- (100)-oriented BeAlF5 surface (No. 62): r2SCAN γ_surf 0.83 J/m2
- (110)-oriented Nb12Si11B surface (No. 38): PBEsol γ_surf 1.93 J/m2
- GeO2 (No. 122), ion: H, by: interstitial, directions: 3: HSE06 (on a learned potential's structures, which DFT didn't relax again where its forces were small, with any size correction from that potential's own relaxations, and in HSE06's lattice) 3D migration barrier of interstitial H (HSE06) 0.37 eV
- (100)-oriented Cr3Te4 surface (No. 217): r2SCAN adsorption energy of intact CO2 (r²SCAN) -0.15 eV
- Mg3ZnN (Pm-3m): r2SCAN net spin moment 0.00 μB per atom
- PtGaSe (No. 14): r2SCAN V/N 18.8 Å^3/atom
- (0001)-oriented Ta2S3 surface (No. 194): r2SCAN work function 5.22 eV
- Ca16BiSi7O31F (No. 8): PBE0 net spin moment 0.00 μB per atom